hydroxylated monoclinic ZrO2(-111) surface (4.5 bridging OH/nm²), C atom (bonded to 2 H, C and Si) of intact adsorbed (3-aminopropyl)triethoxysilane, coverage 0.75 per nm² by r2SCAN ΔSCF on r2SCAN+rVV10 geometries (remark: its lab check passed, but had no case like this; a bond of the surface opens) -> C 1s core ionization energy (relative to the vacuum level of the surface with no adsorbate, calibrated using one experimental peak) 289.79 eV
hydroxylated α-cristobalite SiO2(101) (single silanols, 4.9 OH/nm²), C atom (bonded to 3 C and Sc; one of 2 alike) of intact adsorbed Sc(MeCp)3, coverage 0.61 per nm² by PBEsol ΔSCF on r2SCAN+rVV10 geometries (remark: its lab check passed, but had no case like this; partly dissociated, with a bond stretched by over 18%) -> C 1s core ionization energy (relative to the vacuum level of the surface with no adsorbate, calibrated using one experimental peak) 289.50 eV